r²SCAN with HSE06 band edges predicts that a zirconium self-interstitial in ZrBaO3 in R-3c has a (0/+) thermodynamic transition level below the conduction band edge of 0.65 eV.